Formula & System & Functional & Remark & Result \\
\hline
adsorbate-free Mo(110) & band of the wag of CH2 bonded to C and three Mo (one mode per cell) at the reacting site after the step ZnEt2 → ZnEt* + Et*, lateral cell size 1.1 nm² & rev-vdW-DF2 & such values missed their lab check in r2SCAN+rVV10; the product may have lower forms & harmonic wavenumber 1160 cm-1 \\
amorphous In-Ga-Zn oxide (In:Ga:Zn = 1:3:6) & Ga atom (bonded to 4 O; 2.80 Å from the defect) at interstitial H (charge -1; as a hydroxyl; nearest metals Zn at 2.4 Å, Ga at 2.4 Å, Ga at 2.6 Å, Ga at 2.8 Å and Zn at 3.1 Å) & HSE06 on r²SCAN geometries & such values missed their lab check; a learned potential made the glass; metals trap two of the electrons, and in HSE06 such forms are almost never as stable as charge +1 & ⁷¹Ga quadrupole coupling C_Q (eQV_zz/h) -19.5 MHz \\